{"formula": "N penetration TS at RuAl(100) (Al-terminated)", "case": "weakest-bound N_ads of 7 per cell (9.8 atoms nm⁻²), between its minimum-energy sites on the surface and in the first 2.15 Å below, coadsorbates staying on the surface", "xc": "rev-vdW-DF2", "vibrational frequency of N in the fixed host (lower of two modes across the path) [cm⁻¹]": 290, "vibrational frequency of N in the fixed host (higher of two modes across the path) [cm⁻¹]": 920}
{"formula": "single N atom inserted into amorphous WN", "case": "one simulation box, in the deepest energy well, surrounded by W at 2.00, 2.05, 2.06 and 2.15 Å", "xc": "r2SCAN", "remark": "a learned potential made the glass", "vibrational frequency of N in the fixed host (lowest of three modes) [cm⁻¹]": 457, "vibrational frequency of N in the fixed host (middle of three modes) [cm⁻¹]": 539, "vibrational frequency of N in the fixed host (highest of three modes) [cm⁻¹]": 750}
{"formula": "atomic N on the Si-terminated tetragonal MoSi2(112) surface", "case": "N at its most stable site, 1.2 atoms/nm²", "xc": "rev-vdW-DF2", "vibrational frequency of N in the fixed host (lowest of three modes) [cm⁻¹]": 335, "vibrational frequency of N in the fixed host (middle of three modes) [cm⁻¹]": 507, "vibrational frequency of N in the fixed host (highest of three modes) [cm⁻¹]": 771}
{"formula": "N at a subsurface interstitial site of W(110)", "case": "N coverage 5.3 atoms/nm² (3 per cell), most weakly bound atom at its most stable site 2.15–4.3 Å below the surface, the rest staying adsorbed", "xc": "rev-vdW-DF2", "vibrational frequency of N in the fixed host (lowest of three modes) [cm⁻¹]": 410, "vibrational frequency of N in the fixed host (middle of three modes) [cm⁻¹]": 420, "vibrational frequency of N in the fixed host (highest of three modes) [cm⁻¹]": 860}
{"formula": "transition state for diffusion of N into the Si-terminated C54-TiSi2(111) surface", "case": "axes a < b < c, the most weakly bound atom of an adsorbed layer of 4.4 N atoms/nm² (3 per cell), with the others left on the surface, between its most stable site on the surface and that up to 2.15 Å deep", "xc": "rev-vdW-DF2", "remark": "the clean surface is partly reconstructed", "vibrational frequency of N in the fixed host (lower of two modes across the path) [cm⁻¹]": 419, "vibrational frequency of N in the fixed host (higher of two modes across the path) [cm⁻¹]": 588}
{"formula": "atomic N on the ferromagnetic Co(0001) surface", "case": "N at its most stable site, 2.1 atoms/nm²", "xc": "rev-vdW-DF2", "vibrational frequency of N in the fixed host (lowest of three modes) [cm⁻¹]": 485, "vibrational frequency of N in the fixed host (middle of three modes) [cm⁻¹]": 488, "vibrational frequency of N in the fixed host (highest of three modes) [cm⁻¹]": 553}
{"formula": "subsurface interstitial N under the Ir(111) surface", "case": "1.7 N atoms/nm², most stable site up to 2.15 Å deep", "xc": "rev-vdW-DF2", "vibrational frequency of N in the fixed host (lowest of three modes) [cm⁻¹]": 630, "vibrational frequency of N in the fixed host (middle of three modes) [cm⁻¹]": 640, "vibrational frequency of N in the fixed host (highest of three modes) [cm⁻¹]": 654}